DFT results

cubic CuI (110) deposited on zinc-blende ZnTe (110) by r²SCAN+rVV10 with HSE06 band edges (remark: not checked against measurements) => band offset VBM(CuI) − VBM(ZnTe) -0.07 eV, band offset CBM(CuI) − CBM(ZnTe) 0.45 eV
SiO2 (101) (P41212) deposited on palmierite-type Sr3V2O8 (0001) by r²SCAN+rVV10 with HSE06 band edges => band offset VBM(SiO2) − VBM(Sr3V2O8) -0.60 eV, band offset CBM(SiO2) − CBM(Sr3V2O8) 1.73 eV